{"formula": "c-BN", "case": "substitutional magnesium on the boron site, charge +1, 2 unpaired electrons", "xc": "r2SCAN meta-GGA", "remark": "rough, as its spin state depends on the k-points", "d(Mg–N) to the closest N atom [angstrom]": 1.82, "Mg–N distance (2nd to 4th nearest N atoms) [angstrom]": 1.84}
{"formula": "ZnInGaO4", "sg": "R3m, no. 160", "case": "fluorine interstitial defect, ordered model, charge -1, no free-carrier scattering, 1e20 defects/cm³, 300 K, relaxation-time approximation", "xc": "r²SCAN + T-matrix and Boltzmann transport", "remark": "this method missed its lab check on dopants that give free carriers; the defect's scattering is probably a little low; the real, disordered material conducts heat much less well", "cut-off frequency below which phonon modes account for 50% of the lattice heat conduction [THz]": 1.5, "phonon MFP at 50% thermal conductivity accumulation [nm]": 230}
{"formula": "Cl* on Mo(111)", "xc": "detailed balance with unit sticking on r²SCAN+rVV10//rev-vdW-DF2", "remark": "the same calculation in rev-vdW-DF2 missed its lab check on binding energies", "log10 of the rate constant for desorption in s⁻¹ at 200 °C": -34.6, "log10 of the rate constant for desorption in s⁻¹ at 300 °C": -26.2, "log10 of the rate constant for desorption in s⁻¹ at 400 °C": -20.2}
{"formula": "Ru(10-10) slab with a single B-for-Ru substitution at 4.6 Å depth", "xc": "BEEF-vdW on rescaled rev-vdW-DF2 geometries", "remark": "the same calculation in rev-vdW-DF2 missed its lab check on pure metals", "ΔE_sub (B from BH3(g) − 3/2 H2(g), Ru to Ru(s)) [eV]": 1.09}
{"formula": "OH-terminated m-HfO2(-111) (terminal OH: 2.3 nm⁻², bridging OH: 2.3 nm⁻²)", "case": "C atom (in C8H11O2Si; bonded to H and 2 C; one of 5 alike) of the adsorbed product of the step O-H* + SiPh(OMe)3 → O-SiPh(OMe)2* + MeOH, coverage 0.76 per nm²", "xc": "PBEsol ΔSCF on r²SCAN+rVV10 geometries", "remark": "not checked against measurements; the product may have lower forms", "core-level C 1s binding-energy shift (relative to C bonded to H and 2 C in gaseous SiPh(OMe)3, 1.39 and 1.40 Å from its heavy neighbours) [eV]": -0.53}
{"formula": "gaseous AlH(NCO)", "case": "name: hydrido(isocyanato)aluminium", "xc": "binary-encounter-Bethe (BEB) theory on Hartree-Fock orbitals with an ωB97M-V threshold", "remark": "not checked against measurements", "electron-impact TICS at 10 eV [Å²]": 0.341, "electron-impact TICS at 12 eV [Å²]": 0.656, "electron-impact TICS at 15 eV [Å²]": 1.51, "electron-impact TICS at 20 eV [Å²]": 3.03, "electron-impact TICS at 30 eV [Å²]": 5.33, "electron-impact TICS at 50 eV [Å²]": 7.12}
{"formula": "gaseous SiCl2(C2H4)⁻", "case": "doublet, rearranged, anion of: dichloro(ethylene)silicon", "xc": "ωB97X-D3(BJ)", "shortest d(Si–Cl) [angstrom]": 2.208, "shortest d(Si–C) [angstrom]": 1.975}
{"formula": "Si-I", "case": "nitrogen-vacancy complex, charge 0, spin 1/2, about Cs symmetry, nucleus: Si with 4 Si at 2.35 to 2.37 Å, 3.82 Å from the atom with the most spin, mean of 2 alike", "xc": "HSE06 hybrid DFT", "site spin magnetisation (Voronoi-cell integration) [electrons]": 0.036, "site-projected net spin of s character (PAW sphere) [electrons]": 0.003, "p-orbital spin population in the atom's PAW sphere [electrons]": 0.013, "d-orbital spin population in the atom's PAW sphere [electrons]": 0.001}
{"formula": "atomic S adsorbed on α-cristobalite SiO2(101) with 4.9 single silanols per nm²", "case": "coverage 0.61 per nm²", "xc": "r²SCAN+rVV10", "remark": "at best metastable, as a reacted form is lower in r2SCAN+rVV10; a bond of the surface opens", "adsorbate net charge from Bader analysis [e]": -0.15, "E_vac(after adsorption) − E_vac(before adsorption) [eV]": 0.03, "absolute value of the Hirshfeld magnetic moment on the adsorbate [μB]": 0.00}
{"formula": "I atom elimination from WOI2 upon gas-phase electron capture to leave the WOI⁻ anion", "xc": "ωB97M-V//ωB97X-D3(BJ)", "remark": "not checked against measurements; a ground state's spin is unsure", "thermochemical threshold E_th(0 K) [eV]": 1.26}
{"formula": "w-AlN", "case": "nitrogen self-interstitial, charge -2, spin 1/2, about Cs symmetry, nucleus: N with 4 Al at 1.82 to 1.97 Å, 2.46 Å from the atom with the most spin", "xc": "r²SCAN on HSE06 geometries", "remark": "this charge is never the stable one", "¹⁴N NQCC [MHz]": -0.70, "site spin magnetisation (Voronoi-cell integration) [electrons]": 0.062}
{"formula": "isolated neutral Y–Ru atom pair", "case": "lowest electronic state found, relative to the separate atoms", "xc": "scalar-relativistic CCSD(T)", "remark": "not checked against measurements; less sure, as one determinant describes the pair poorly", "interaction energy ΔE_int at 1.6 Å [eV]": 3.438, "interaction energy ΔE_int at 1.8 Å [eV]": -2.304, "interaction energy ΔE_int at 2 Å [eV]": -3.583}
{"formula": "hydroxylated α-Al2O3(0001) with a bridging OH density of 15.3 nm⁻²", "case": "band of the O-H stretch of hydrogen-bonded OH bonded to two Al (the higher in wavenumber of 2 such; one mode per cell) at the reacting site after the step O-H* + SiMe3(NMe2) → O-SiMe3* + HNMe2, 1.4 nm² cell", "xc": "DFT (PBEsol)", "remark": "such values missed their lab check in r2SCAN+rVV10; the product may have lower forms", "band position (harmonic approximation) [cm⁻¹]": 3562}
{"formula": "bare Cu(111) slab", "case": "I atom (bonded to Hf, and to Cu of the surface; one of 2 alike) of intact adsorbed HfI4, coverage 1.14 per nm²", "xc": "r²SCAN+rVV10", "interatomic distance between bonded I and Hf atoms [angstrom]": 2.83, "iodine–copper bond distance to the surface [angstrom]": 2.76, "z coordinate relative to the highest non-hydrogen atom of the slab without adsorbate [angstrom]": 2.9}
{"formula": "hexafluoroacetylacetone (enol) adsorbed on bare monoclinic ZrO2(-111)", "case": "coverage 0.75 per nm², intact", "xc": "r²SCAN+rVV10", "remark": "at best metastable, as a reacted form is lower in r2SCAN+rVV10", "adsorbate net charge from Bader analysis [e]": -0.24, "E_vac(after adsorption) − E_vac(before adsorption) [eV]": 0.25}
{"formula": "NiSi", "sg": "Pnma", "case": "Au migration by the vacancy mechanism, on Si's site, paired with a vacancy of Si, axes b < a < c", "xc": "r2SCAN meta-GGA", "remark": "not checked against measurements; activation energies built on it missed their lab check", "migration energy along [010] [eV]": 1.30, "upper bound on the 3D migration barrier [eV]": 1.50, "highest saddle-point energy for solute jumps, relative to the most stable solute–vacancy pair [eV]": 0.26}